DFT results

ordered AlSe0.5S0.5 (space group R3m), ultrathin sheet, 3-layer-thick film / r²SCAN+rVV10 / electron affinity 4.12 eV
(10-10) HfZr2CN2 surface (space group P-3m1), 11.2 Å thick layer / r²SCAN (remark: doubtful: it includes the strain energy of another functional's geometry) / surface energy 2.80 J/m2
Ga4Te2SeS (space group P3m1), germanium substituting for gallium (site 1 of 4), sublattice concentration 1/16 / PBE+D3(BJ) (remark: doubtful: the moment doesn't fit the electron count, so bands are partly filled on this k-mesh) / calculated gap between filled and empty levels 0.000 eV
(100) BaZn2Ga2 surface (space group P4/nmm), 4.5 Å thick layer / PET-OMat-S (machine-learned potential) / surface energy 0.62 J/m2
(10-10) anti-CdI2-type Ti2O surface, 12.9 Å thick layer / r²SCAN / density of states within about 0.2 eV of the Fermi level 0.989 states/eV per atom
(010) ordered Zr0.5Ti0.5Si surface (space group Pmc21), 5.2 Å thick layer / LDA / density of states within about 0.2 eV of the Fermi level 1.233 states/eV per atom
SrCaC2As4 (space group Pmmm), lanthanum substituting for strontium, sublattice concentration 1/4 / GGA-PBEsol / density of states within about 0.4 eV of the Fermi level 0.273 states/eV per atom
Pb2HfTiO6 (space group Amm2), neutral lead monovacancy, supercell size: 30 atoms / r²SCAN / calculated widest gap near the Fermi level 2.975 eV / calculated gap between filled and empty levels 0.000 eV
TiCrV2O8 (space group C2/m) / GGA-PBE / net magnetic moment 0.32 μB/atom
Ga5AlPAs5 (space group Pm), zinc substituting for gallium (site 1 of 5), sublattice concentration 1/10 / GGA-PBE / lattice constant a 6.963 Å / lattice constant b 4.022 Å / lattice constant c 9.917 Å / mean distance from the doped site to its 4 nearest neighbours 2.453 Å / change in volume per atom -0.307 %
GeBi2Se2Te2 (space group R3m) / LDA / volume 28.3 Å³/atom
In4Ga2P3As3 (space group Cm) / LDA / volume 24.4 Å³/atom